First-principles data

When monoclinic TlSbF4 [C2, #5] is calculated with HSE06+BSE, the binding energy of the lowest zero-momentum exciton is 1.270 eV, the lowest bright exciton energy is 4.198 eV and the index of refraction n at a wavelength of 589 nm accounting for electron-hole attraction is 1.875.

When triclinic SnRaCl3F3 [P1, #1] is calculated with HSE06+BSE, the binding energy of the lowest zero-momentum exciton is 1.946 eV, the lowest bright exciton energy is 3.878 eV and the index of refraction n at a wavelength of 589 nm accounting for electron-hole attraction is 1.736.

We ran HSE06+BSE on trigonal ZrBaSb2O8 [P-3m1, #164] and found that its binding energy of the lowest zero-momentum exciton is 1.281 eV, its lowest bright exciton energy is 3.182 eV and its index of refraction n at a wavelength of 589 nm accounting for electron-hole attraction is 1.947.

When monoclinic Ba2LaBiO6 (barium lanthanum bismuth oxide) [C2/m, #12] is calculated with HSE06+BSE (remark: doubtful), the binding energy of the lowest zero-momentum exciton is 0.681 eV and the index of refraction n at a wavelength of 589 nm accounting for electron-hole attraction is 2.224.

We ran HSE06+BSE on cubic MgSnF6 (magnesium tin fluoride) [Fm-3m, #225] and found that its binding energy of the lowest zero-momentum exciton is 2.636 eV, its lowest bright exciton energy is 5.670 eV and its index of refraction n at a wavelength of 589 nm accounting for electron-hole attraction is 1.430.

When tetragonal Na2RbSbO4 [I-42m, #121] is calculated with HSE06+BSE, the binding energy of the lowest zero-momentum exciton is 1.724 eV, the lowest bright exciton energy is 3.362 eV and the index of refraction n at a wavelength of 589 nm accounting for electron-hole attraction is 1.815.

When CsLuInF7 [Amm2] is calculated with HSE06+BSE (remark: doubtful), the binding energy of the lowest zero-momentum exciton is 1.810 eV, the lowest bright exciton energy is 5.714 eV and the index of refraction n at a wavelength of 589 nm accounting for electron-hole attraction is 1.600.

When Ba2ZrSnO6 [Fm-3m] is calculated with G0W0+BSE, the binding energy of the lowest zero-momentum exciton is 0.683 eV and the index of refraction n at a wavelength of 589 nm accounting for electron-hole attraction is 2.031.

When rhombohedral Sc2MgO4 (scandium magnesium oxide) [R3m, #160] is calculated with HSE06+BSE, the binding energy of the lowest zero-momentum exciton is 0.590 eV and the index of refraction n at a wavelength of 589 nm accounting for electron-hole attraction is 1.958.

When rhombohedral WNa3O3F3 [R3, #146] is calculated with G0W0+BSE, the binding energy of the lowest zero-momentum exciton is 3.528 eV, the lowest bright exciton energy is 5.799 eV and the index of refraction n at a wavelength of 589 nm accounting for electron-hole attraction is 1.594.

We ran HSE06+BSE on CsPbAlCl6 [P312] and found that its binding energy of the lowest zero-momentum exciton is 1.171 eV, its lowest bright exciton energy is 3.995 eV and its index of refraction n at a wavelength of 589 nm accounting for electron-hole attraction is 1.885.

When monoclinic Na3KH2O2Cl2 [Pm, #6] is calculated with HSE06+BSE, the binding energy of the lowest zero-momentum exciton is 1.133 eV, the lowest bright exciton energy is 4.425 eV and the index of refraction n at a wavelength of 589 nm accounting for electron-hole attraction is 1.720.